First-principles data

With ωB97M-V//r²SCAN+rVV10 with a CCSD(T) cluster correction, we obtain for the etch step (*O)SiF3 + Cl(g) → *O• + SiClF3(g) (Cl• breaking the last Si-O back bond, from the Si side; once the site has reacted with 1 HF) on am-SiO₂ with 4.1 F per nm² of surface (at a site where one Si atom starts bonded to F at 1.56, F at 1.56, F at 1.57, O at 1.60 Å, 1.45 nm² cell) (remark: this method missed its lab check on barriers; one patch of a glass that a learned potential made; one site of one small amorphous model; semilocal DFT tends to lower or remove radicals' barriers; the surface is metastable, as it has a lower form) an activation energy Ea, referenced to the adsorbed state of 1.59 eV, an Ea,rev (from the adsorbed products) of 0.09 eV and an overall activation barrier including product desorption (maximum energy increase from any state to a subsequent one) of 1.79 eV.